First-principles data

Q: What does r²SCAN+rVV10 give for PtCoO₂(0001) on an Au(111) substrate?
A: The work of separation is 3.99 J/m², the shortest distance across is 2.82 Å and the contact potential is -0.285 eV.

Task: estimate the r²SCAN+rVV10 result for ZrPtGe(100) on a FeB(210) substrate.
Answer: work of separation 3.93 J/m², shortest distance across 2.25 Å and contact potential -1.59 eV

Task: estimate the r²SCAN+rVV10 result for Fm-3m CaSe(100) on Cmc21 Sr2Nb2O7(010).
Answer: work of separation 0.515 J/m², shortest distance across 2.41 Å and interface dipole 0.247 eV

Q: What does r²SCAN+rVV10 give for AgInSe₂(110) on a PbSe(110) substrate?
A: The work of separation is 0.785 J/m², the shortest distance across is 2.61 Å and the interface dipole is 0.636 eV.

Task: estimate the r²SCAN+rVV10 result for YCuS₂(100) on a SrS(100) substrate.
Answer: work of separation 0.381 J/m², shortest distance across 2.82 Å and interface dipole 1.19 eV

Task: estimate the r²SCAN+rVV10 result for Zr₉S₂(001) on an AgInTe₂(001) substrate (remark: this method failed a lab check: work of separation).
Answer: work of separation 2.96 J/m²

Q: What does r²SCAN+rVV10 give for P4/mmm CoPt(001) on P-4m2 AlGaAs2(001) [zincblende (100)] (remark: this method failed a lab check: work of separation)?
A: The work of separation is 2.17 J/m².

Q: What does r²SCAN+rVV10 give for Cd(0001) on a Cu₂O(111) substrate (remark: this method failed a lab check: work of separation)?
A: The work of separation is 1.31 J/m².

Q: What does r²SCAN+rVV10 give for KrF₂(101) on a TiO₂(110) [P4₂/mnm] substrate?
A: The work of separation is 0.443 J/m², the shortest distance across is 1.78 Å and the interface dipole is 0.587 eV.

Task: estimate the r²SCAN+rVV10 result for CuAlS₂(101) on a MgF₂(110) substrate.
Answer: work of separation 0.702 J/m², shortest distance across 1.72 Å and interface dipole 0.795 eV

Q: What does r²SCAN+rVV10 give for Ba₂ZnAs₂(010) on a Ca₃SnO(100) substrate?
A: The work of separation is 0.711 J/m², the shortest distance across is 2.51 Å and the interface dipole is -0.0834 eV.

Q: What does r²SCAN+rVV10 give for Pbca ZnSb(100) on Pnma Sb2S3(101)?
A: The work of separation is 0.219 J/m², the shortest distance across is 2.40 Å and the interface dipole is 0.178 eV.

Task: estimate the r²SCAN+rVV10 result for Ag(100) on a SiS₂(010) substrate (remark: this method failed a lab check: work of separation).
Answer: work of separation 0.378 J/m²

Q: What does r²SCAN+rVV10 give for Fm-3m BaO(100) on P21/m ZrS3(001)?
A: The work of separation is 0.388 J/m², the shortest distance across is 3.43 Å and the interface dipole is -1.38 eV.

Q: What does r²SCAN+rVV10 give for Al(100) on a BaSe(100) substrate, coincidence cell 2 (remark: this method failed a lab check: work of separation)?
A: The work of separation is 0.500 J/m².

Task: estimate the r²SCAN+rVV10 result for Pm-3m TiRu(100) on Fm-3m TiC(100), fit 2.
Answer: work of separation 3.38 J/m², shortest distance across 2.25 Å and contact potential -0.483 eV